Simulation summary

Q: What does HSE06 give for Os3Mo in Pmmn (biaxially strained by +1.5% in the (100) plane)?
A: The calculated band gap is 0.00 eV.

Q: What does HSE06 give for ordered Mg0.25Zn0.75S in P-43m?
A: The density is 3.509 g/cm³, the mean distance to the nearest neighbour is 2.367 Å, the lattice constant a is 5.485 Å and the mean distance from the S site to its 4 nearest neighbours is 2.376 Å.